Relaxed structures from a DFT study of Mn on Ga's site at the Ga core of the Frank partial of vacancy type in GaAs (F-43m)

They can include metastable forms and reference structures, such as a clean host or a free molecule. Learned potentials proposed many of the starting structures, and made any amorphous part.

The defect in the dipole's cell (As308Ga307Mn, net moment 4 μB), relaxed in r2SCAN:
616
Lattice="21.3215 -21.2769 -1.8854 20.0624 21.2769 1.9412 0 0 16.0337" pbc="T T T"
Ga 26.28 -11.05 0.029
As 26.277 -8.593 0.034
Ga 28.523 -7.63 0.008
As 33.075 -7.448 0.024
Ga 7.863 -6.638 0.043
As 28.469 -5.224 0.033
Ga 24.001 -4.546 0.042
As 7.914 -4.169 0.032
Ga 30.535 -3.949 0.011
As 35.281 -3.734 0.032
Ga 10.277 -3.614 -0.032
Ga 3.348 -2.957 0.03
As 24.113 -2.113 0.04
Ga 29.572 -1.719 0.012
Ga 26.379 -1.226 0.024
As 3.495 -0.472 0.042
As 37.701 -0.359 0.048
As 19.104 -18.344 0.09
Ga 21.488 -17.583 0.094
As 21.579 -15.119 0.072
Ga 23.934 -14.343 0.06
Ga 16.944 -14.098 0.078
As 23.962 -11.88 0.05
As 16.998 -11.632 0.071
Ga 19.343 -10.948 0.066
Ga 12.428 -10.398 0.079
As 19.374 -8.497 0.064
As 12.443 -7.943 0.09
Ga 21.696 -7.756 0.053
Ga 14.812 -7.386 0.06
Ga 35.285 -6.227 0.063
As 21.701 -5.31 0.054
As 14.845 -4.954 0.062
Ga 17.191 -4.324 0.068
Ga 37.614 -2.869 0.071
As 17.25 -1.905 0.09
Ga 19.566 -1.17 0.068
Ga 12.704 -0.591 0.095
Ga 14.957 2.122 0.218
As 12.602 1.74 0.872
Ga 9.47 7.567 1.787
As 7.357 6.181 1.938
As 14.091 7.661 1.923
As 9.533 10.024 1.874
As 16.306 11.029 1.948
Ga 11.684 11.34 1.913
Ga 27.456 -14.293 2.034
As 27.47 -11.792 2.039
Ga 29.683 -10.629 2.012
As 29.756 -8.167 2.029
Ga 25.141 -7.775 2.041
Ga 31.889 -6.79 2.03
As 25.132 -5.323 2.048
Ga 27.386 -4.396 2.035
As 31.885 -4.27 2.026
As 4.504 -3.835 2.032
Ga 6.892 -3.165 2.034
Ga 34.099 -2.957 2.027
As 27.735 -1.968 2.029
Ga 23.003 -1.249 2.047
As 7.172 -0.652 2.023
As 34.084 -0.307 2.028
Ga 4.81 0.316 2.021
Ga 38.945 0.45 2.042
Ga 31.896 0.982 2.024
As 22.996 1.178 2.044
Ga 25.305 1.95 2.029
As 4.966 2.817 2.01
As 32.16 3.474 2.018
Ga 7.372 3.606 2.017
Ga 34.543 4.043 2.028
As 25.306 4.358 2.022
As 18.54 4.525 2.044
Ga 27.653 4.923 2.018
Ga 20.828 5.305 2.025
As 34.648 6.529 2.016
As 27.727 7.358 2.004
As 20.846 7.743 1.992
Ga 30.104 7.87 2.01
Ga 23.161 8.48 1.995
Ga 16.338 8.59 1.962
As 30.122 10.327 2.001
As 23.187 10.923 1.981
Ga 25.527 11.604 1.988
Ga 18.611 11.871 1.964
As 25.561 14.052 1.977
As 18.633 14.325 1.953
Ga 20.972 15.106 1.966
As 21.041 17.565 1.957
As 22.678 -18.408 2.102
Ga 17.936 -17.492 2.093
As 25.115 -15.15 2.067
As 18.059 -15.012 2.081
Ga 20.419 -14.28 2.078
As 20.474 -11.815 2.069
As 13.543 -11.33 2.073
Ga 22.809 -11.049 2.057
Ga 15.896 -10.714 2.075
As 22.832 -8.591 2.055
As 15.918 -8.263 2.075
As 8.957 -7.563 2.055
Ga 18.266 -7.621 2.068
Ga 11.306 -6.958 2.064
As 18.29 -5.183 2.073
As 11.323 -4.475 2.07
Ga 20.605 -4.453 2.061
Ga 13.732 -4.111 2.067
As 20.694 -2.017 2.063
As 13.709 -1.716 2.075
Ga 16.087 -1.071 2.082
As 16.259 1.321 2.094
Ga 18.527 2.096 2.062
Ga 13.992 5.266 2.127
As 11.569 4.745 2.536
As 12.747 1.501 3.387
As 10.848 6.881 3.663
Ga 12.894 8.281 3.906
As 12.892 10.715 3.924
As 15.149 14.241 3.945
As 19.967 20.875 3.949
Ga 26.271 -11.045 4.044
As 26.277 -8.586 4.046
As 12.444 -7.931 4.045
Ga 28.509 -7.591 4.025
As 33.073 -7.463 4.039
As 28.491 -5.192 4.037
Ga 30.556 -3.899 4.031
Ga 3.355 -2.961 4.03
Ga 29.547 -1.703 4.015
Ga 26.377 -1.234 4.042
As 3.501 -0.476 4.001
Ga 1.159 0.395 3.995
As 30.546 0.492 4.034
Ga 35.359 0.513 4.027
As 26.407 1.147 4.043
Ga 21.866 2.019 4.048
Ga 15.042 2.117 4.029
As 8.553 2.613 4.046
As 35.617 3.049 4.032
Ga 3.745 3.649 3.996
As 28.741 4.113 4.042
As 21.918 4.452 4.036
Ga 31.13 4.476 4.035
Ga 24.225 5.191 4.041
Ga 17.434 5.349 4.046
As 31.21 6.937 4.017
Ga 33.573 7.487 4.022
As 24.273 7.621 4
As 17.439 7.781 3.986
Ga 26.613 8.274 3.987
Ga 19.736 8.588 3.997
As 26.642 10.709 3.986
As 19.748 11.035 3.974
Ga 29.015 11.254 4.001
Ga 15.136 11.773 3.956
Ga 22.074 11.798 3.983
As 22.119 14.254 3.972
Ga 24.471 14.969 3.983
Ga 17.465 15.131 3.959
As 17.512 17.599 3.952
Ga 19.873 18.397 3.962
As 19.105 -18.345 4.102
Ga 21.491 -17.586 4.107
As 21.577 -15.121 4.085
Ga 23.932 -14.345 4.075
Ga 16.941 -14.107 4.083
As 23.957 -11.88 4.063
As 16.997 -11.641 4.076
Ga 19.342 -10.951 4.073
Ga 12.433 -10.386 4.06
As 19.374 -8.5 4.071
Ga 21.696 -7.758 4.061
Ga 14.81 -7.367 4.085
Ga 7.856 -6.633 4.059
Ga 35.282 -6.261 4.056
As 21.701 -5.313 4.064
As 14.835 -4.93 4.094
Ga 24.001 -4.549 4.053
Ga 17.185 -4.321 4.077
As 7.9 -4.161 4.063
As 35.28 -3.737 4.058
Ga 37.64 -2.853 4.061
As 24.109 -2.115 4.054
As 17.249 -1.902 4.068
Ga 19.564 -1.164 4.056
Ga 12.709 -0.784 4.135
As 37.71 -0.355 4.052
Ga 8.246 0.112 4.148
As 19.567 1.265 4.092
As 15.17 4.511 4.088
Ga 10.267 -3.638 4.176
Ga 11.026 3.092 4.25
As 10.353 -1.22 4.816
Ga 28.624 1.82 4.798
Ga 9.555 7.325 5.786
As 9.597 9.873 5.83
As 7.345 6.145 5.901
As 13.994 7.529 5.94
Ga 11.683 11.313 5.924
Ga 27.49 -14.314 6.047
As 27.486 -11.807 6.036
Ga 29.714 -10.672 5.956
As 29.77 -8.194 6.002
Ga 31.889 -6.788 6.038
Ga 27.403 -4.387 6.044
As 31.884 -4.265 6.044
As 4.472 -3.85 6.042
As 27.751 -1.96 6.044
As 34.134 -0.336 6.049
Ga 4.663 0.337 6.031
Ga 31.942 0.865 6.04
Ga 25.23 1.91 6.037
As 4.95 2.82 6
As 32.156 3.41 6.03
Ga 7.372 3.598 6.018
Ga 34.529 4.02 6.035
As 25.347 4.34 6.027
Ga 27.678 5.057 6.023
Ga 20.812 5.293 6.041
As 34.646 6.511 6.026
As 27.712 7.455 6.011
As 20.859 7.734 5.998
Ga 30.108 7.883 6.015
Ga 16.253 8.516 5.982
Ga 23.171 8.481 6.002
As 30.13 10.338 6.007
As 23.189 10.922 5.989
As 16.285 10.975 5.964
Ga 25.532 11.585 5.996
Ga 18.593 11.844 5.976
As 25.561 14.038 5.99
As 18.628 14.305 5.964
Ga 20.969 15.096 5.973
As 21.048 17.558 5.965
As 22.69 -18.407 6.115
Ga 17.934 -17.491 6.103
As 25.134 -15.15 6.075
As 18.057 -15.01 6.09
Ga 20.416 -14.278 6.087
As 20.473 -11.814 6.078
As 13.532 -11.31 6.077
Ga 22.807 -11.046 6.067
Ga 15.894 -10.727 6.079
As 22.834 -8.587 6.064
As 15.919 -8.282 6.077
Ga 25.142 -7.768 6.051
As 8.97 -7.57 6.061
Ga 18.263 -7.626 6.075
Ga 11.355 -7.088 6.077
As 25.144 -5.317 6.054
As 18.283 -5.19 6.078
As 11.409 -4.66 6.084
Ga 20.595 -4.459 6.066
Ga 13.743 -4.007 6.101
Ga 6.836 -3.166 6.065
Ga 34.078 -2.948 6.055
As 20.665 -2.025 6.069
As 13.858 -1.563 6.143
Ga 22.978 -1.258 6.055
Ga 16.207 -1.028 6.089
As 6.924 -0.636 6.084
Ga 38.956 0.449 6.059
As 22.95 1.168 6.05
As 16.059 1.374 6.136
Ga 18.393 2.111 6.08
As 18.511 4.536 6.07
Ga 13.895 5.078 6.075
As 12.107 3.434 6.384
As 10.383 -1.185 7.343
Ga 28.624 1.822 7.272
As 10.703 6.861 7.843
Ga 12.826 8.203 7.936
As 12.873 10.668 7.935
Ga 26.284 -11.045 8.044
As 26.286 -8.588 8.048
Ga 28.534 -7.624 8.022
As 28.505 -5.214 8.036
As 7.915 -4.169 8.049
Ga 10.277 -3.614 7.986
Ga 3.354 -2.957 8.046
Ga 26.374 -1.228 8.041
Ga 8.332 0.208 7.964
Ga 1.157 0.396 8.037
As 30.544 0.492 8.042
As 26.408 1.152 8.032
As 8.584 2.821 8.046
As 35.617 3.046 8.039
Ga 3.765 3.65 8.005
As 28.74 4.119 8.011
As 21.926 4.45 8.04
Ga 31.13 4.477 8.02
Ga 24.23 5.19 8.014
As 31.21 6.939 8.017
Ga 33.569 7.501 8.022
As 24.271 7.62 8.012
As 17.45 7.776 7.982
Ga 26.611 8.271 8.032
Ga 19.744 8.584 7.992
As 26.638 10.705 8.012
As 19.751 11.03 7.981
Ga 29.009 11.251 8.009
Ga 15.114 11.758 7.957
Ga 22.075 11.792 7.99
As 15.142 14.241 7.952
As 22.112 14.246 7.981
Ga 24.46 14.958 7.987
Ga 17.464 15.128 7.964
As 17.506 17.599 7.956
Ga 19.878 18.4 7.965
As 19.993 20.879 7.956
As 19.105 -18.343 8.109
Ga 21.489 -17.582 8.111
As 21.58 -15.118 8.09
Ga 23.936 -14.341 8.076
Ga 16.944 -14.098 8.094
As 23.965 -11.877 8.066
As 16.998 -11.632 8.087
Ga 19.343 -10.948 8.082
Ga 12.428 -10.398 8.094
As 19.373 -8.497 8.079
As 12.443 -7.943 8.107
Ga 21.695 -7.756 8.068
As 33.068 -7.45 8.051
Ga 14.811 -7.386 8.076
Ga 7.863 -6.638 8.06
Ga 35.28 -6.26 8.07
As 21.699 -5.31 8.068
As 14.844 -4.954 8.079
Ga 23.997 -4.546 8.053
Ga 17.189 -4.324 8.085
Ga 30.558 -3.901 8.058
As 35.28 -3.736 8.059
Ga 37.641 -2.855 8.074
As 24.108 -2.112 8.055
As 17.249 -1.905 8.107
Ga 29.549 -1.704 8.057
Ga 19.565 -1.17 8.086
Ga 12.704 -0.592 8.112
As 3.496 -0.472 8.059
As 37.711 -0.356 8.067
Ga 35.36 0.511 8.071
As 19.572 1.26 8.054
Ga 21.87 2.016 8.056
As 15.113 4.525 8.118
Ga 17.391 5.349 8.08
Ga 14.957 2.121 8.235
Ga 10.726 4.355 8.159
As 12.603 1.739 8.888
Ga 9.47 7.567 9.803
As 14.092 7.659 9.94
As 9.531 10.025 9.892
Ga 11.682 11.335 9.93
Ga 29.683 -10.629 10.032
As 29.756 -8.167 10.047
Ga 27.387 -4.395 10.03
As 27.735 -1.968 10.045
As 7.172 -0.652 10.04
Ga 4.81 0.316 10.038
Ga 25.305 1.95 10.048
As 4.966 2.818 10.027
As 32.16 3.474 10.04
Ga 7.372 3.606 10.034
Ga 34.543 4.043 10.036
As 25.306 4.358 10.038
Ga 27.652 4.923 10.036
Ga 20.829 5.304 10.043
As 7.357 6.182 9.955
As 34.648 6.529 10.027
As 27.726 7.358 10.021
As 20.847 7.742 10.01
Ga 30.103 7.87 10.021
Ga 23.162 8.48 10.013
Ga 16.34 8.583 9.979
As 30.122 10.327 10.014
As 23.188 10.923 9.999
As 16.31 11.022 9.965
Ga 25.527 11.604 10.005
Ga 18.614 11.867 9.98
As 25.562 14.052 9.995
As 18.638 14.321 9.972
Ga 20.977 15.104 9.982
As 21.049 17.563 9.974
As 22.677 -18.409 10.12
Ga 17.943 -17.479 10.11
As 25.115 -15.15 10.084
As 18.065 -15.002 10.098
Ga 20.423 -14.274 10.095
Ga 27.455 -14.293 10.051
As 20.476 -11.811 10.085
As 27.47 -11.792 10.056
As 13.544 -11.328 10.087
Ga 22.811 -11.047 10.073
Ga 15.897 -10.711 10.091
As 22.833 -8.589 10.069
As 15.919 -8.261 10.091
Ga 25.142 -7.774 10.053
As 8.957 -7.564 10.072
Ga 18.266 -7.619 10.085
Ga 11.306 -6.959 10.081
Ga 31.889 -6.79 10.066
As 25.133 -5.322 10.052
As 18.291 -5.182 10.089
As 11.323 -4.475 10.087
Ga 20.605 -4.452 10.076
As 31.884 -4.271 10.067
Ga 13.732 -4.111 10.085
As 4.504 -3.835 10.05
Ga 6.892 -3.166 10.051
Ga 34.098 -2.956 10.085
As 20.694 -2.017 10.08
As 13.709 -1.716 10.093
Ga 23.003 -1.249 10.064
Ga 16.087 -1.071 10.099
As 34.084 -0.307 10.07
Ga 38.945 0.451 10.078
Ga 31.896 0.983 10.051
As 22.996 1.178 10.061
As 16.259 1.321 10.112
Ga 18.527 2.096 10.081
As 18.54 4.524 10.062
Ga 13.992 5.265 10.144
As 11.569 4.745 10.552
As 12.746 1.501 11.404
As 10.848 6.881 11.679
Ga 12.894 8.281 11.923
As 12.892 10.715 11.94
Ga 28.499 -7.597 12.039
As 28.457 -5.201 12.04
Ga 3.349 -2.961 12.046
As 3.5 -0.477 12.017
Ga 1.158 0.393 12.014
Ga 15.042 2.117 12.047
As 35.626 3.08 12.041
Ga 3.744 3.649 12.013
Ga 31.127 4.494 12.049
As 31.21 6.95 12.03
Ga 33.576 7.489 12.036
As 24.274 7.621 12.018
As 17.439 7.781 12.005
Ga 26.614 8.273 12.004
Ga 19.736 8.589 12.015
As 26.642 10.708 12.004
As 19.748 11.036 11.993
Ga 29.015 11.253 12.017
Ga 15.135 11.773 11.966
Ga 22.075 11.798 12
As 15.148 14.242 11.959
As 22.119 14.254 11.99
Ga 24.471 14.969 12
Ga 17.464 15.132 11.971
As 17.512 17.6 11.963
Ga 19.873 18.397 11.971
As 19.967 20.876 11.966
As 19.103 -18.345 12.119
Ga 21.487 -17.587 12.124
As 21.577 -15.122 12.102
Ga 23.931 -14.347 12.091
Ga 16.945 -14.099 12.1
As 23.955 -11.882 12.08
As 16.999 -11.634 12.092
Ga 26.268 -11.049 12.061
Ga 19.345 -10.947 12.09
Ga 12.435 -10.386 12.077
As 26.269 -8.591 12.061
As 19.376 -8.497 12.087
As 12.446 -7.932 12.062
Ga 21.699 -7.756 12.076
As 33.079 -7.461 12.067
Ga 14.811 -7.366 12.102
Ga 7.856 -6.634 12.076
Ga 35.285 -6.228 12.063
As 21.705 -5.311 12.077
As 14.836 -4.929 12.112
Ga 24.006 -4.548 12.063
Ga 17.187 -4.321 12.094
As 7.899 -4.162 12.08
Ga 30.533 -3.946 12.077
As 35.277 -3.733 12.087
Ga 37.611 -2.867 12.064
As 24.114 -2.114 12.069
As 17.25 -1.902 12.085
Ga 29.571 -1.717 12.058
Ga 19.566 -1.164 12.074
Ga 26.382 -1.231 12.058
As 37.7 -0.358 12.071
As 30.561 0.487 12.066
Ga 35.362 0.56 12.07
As 26.412 1.149 12.06
As 19.567 1.265 12.11
Ga 21.867 2.018 12.067
As 8.552 2.613 12.062
As 28.742 4.11 12.058
As 15.17 4.511 12.105
As 21.919 4.452 12.054
Ga 24.226 5.191 12.058
Ga 17.434 5.35 12.064
Ga 10.267 -3.639 12.194
Ga 12.709 -0.784 12.152
Ga 8.245 0.112 12.165
Ga 11.025 3.093 12.267
As 10.353 -1.22 12.832
Ga 28.632 1.815 12.814
Ga 9.555 7.325 13.803
As 9.598 9.873 13.849
As 7.345 6.144 13.918
Ga 11.683 11.318 13.941
Ga 29.706 -10.681 13.973
As 29.749 -8.211 14.019
Ga 4.662 0.336 14.047
As 4.949 2.819 14.016
As 32.15 3.454 14.046
Ga 7.371 3.598 14.034
As 25.347 4.339 14.044
Ga 27.679 5.053 14.04
As 34.65 6.523 14.043
As 13.993 7.531 13.957
As 27.713 7.453 14.028
As 20.858 7.735 14.016
Ga 30.108 7.887 14.032
Ga 16.251 8.523 13.999
Ga 23.171 8.481 14.02
As 30.13 10.341 14.024
As 23.188 10.922 14.007
As 16.281 10.983 13.98
Ga 25.532 11.585 14.013
Ga 18.59 11.849 13.992
As 25.561 14.038 14.007
As 18.623 14.31 13.982
Ga 20.964 15.098 13.989
As 21.039 17.56 13.981
As 22.687 -18.409 14.131
Ga 17.94 -17.478 14.12
As 25.132 -15.152 14.092
As 18.061 -15 14.107
Ga 20.419 -14.274 14.103
Ga 27.488 -14.317 14.065
As 20.474 -11.81 14.095
As 27.48 -11.813 14.053
As 13.534 -11.307 14.095
Ga 22.807 -11.045 14.084
Ga 15.896 -10.725 14.097
As 22.832 -8.587 14.081
As 15.921 -8.28 14.094
Ga 25.139 -7.77 14.068
As 8.971 -7.571 14.078
Ga 18.265 -7.625 14.093
Ga 11.356 -7.088 14.094
Ga 31.848 -6.807 14.055
As 25.135 -5.319 14.071
As 18.288 -5.19 14.095
As 11.409 -4.66 14.101
Ga 20.601 -4.459 14.083
Ga 27.392 -4.395 14.061
As 31.863 -4.331 14.06
Ga 13.744 -4.007 14.118
As 4.467 -3.85 14.059
Ga 6.833 -3.167 14.081
Mn 33.983 -2.848 14.075
As 20.668 -2.025 14.086
As 27.747 -1.967 14.061
Ga 22.983 -1.26 14.072
Ga 16.207 -1.028 14.106
As 6.923 -0.637 14.101
As 34.141 -0.247 14.064
Ga 38.95 0.444 14.076
Ga 31.978 0.926 14.056
As 22.953 1.167 14.067
Ga 25.234 1.91 14.054
Ga 18.393 2.111 14.097
Ga 34.532 4.035 14.052
As 18.511 4.537 14.088
Ga 13.894 5.08 14.091
Ga 20.812 5.294 14.059
As 13.858 -1.563 14.16
As 16.059 1.374 14.153
As 12.107 3.434 14.4
Ga 28.633 1.816 15.29
As 10.383 -1.184 15.36
As 10.703 6.862 15.86
Ga 8.332 0.208 15.981
As 30.56 0.487 16.043
As 26.413 1.153 16.049
Ga 3.763 3.648 16.022
As 28.742 4.116 16.029
Ga 31.128 4.495 16.04
Ga 24.231 5.19 16.031
As 31.21 6.951 16.039
Ga 33.572 7.503 16.042
As 24.272 7.62 16.029
As 17.448 7.781 15.999
Ga 12.825 8.207 15.953
Ga 26.612 8.271 16.048
Ga 19.742 8.587 16.009
As 12.874 10.671 15.951
As 26.639 10.705 16.028
As 19.747 11.033 15.998
Ga 29.01 11.25 16.027
Ga 15.11 11.775 15.974
Ga 22.072 11.794 16.007
As 22.108 14.248 15.997
As 15.133 14.254 15.968
Ga 24.457 14.958 16.004
Ga 17.453 15.138 15.981
As 17.49 17.608 15.973
Ga 19.862 18.399 15.982
As 19.99 20.878 15.973
Ga 1.156 0.394 16.051
Ga 35.362 0.557 16.061
As 19.573 1.26 16.071
Ga 21.871 2.016 16.072
As 8.583 2.821 16.062
As 35.626 3.077 16.064
As 21.926 4.45 16.057
As 15.112 4.526 16.134
Ga 17.389 5.352 16.096
Ga 10.726 4.354 16.175
